Calculated properties

DD-PBE0 on HSE06 geometries predicts that a titanium–oxygen divacancy in rutile (titania) (charge -1, spin 1/2, about C1 symmetry, nucleus: Ti with 6 O at 1.84 to 2.15 Å, 3.23 Å from the atom with the most spin) (remark: this charge is never the stable one) has an isotropic HFCC of titanium-47 of 0.78 MHz, an A_dip(⁴⁷Ti) (A∥ = A_iso + 2A_dip) of -0.14 MHz, a quadrupole coupling constant eQV_zz/h for titanium-47 of -13.2 MHz and a spin density integrated over the atom's Voronoi cell of -0.001 electrons.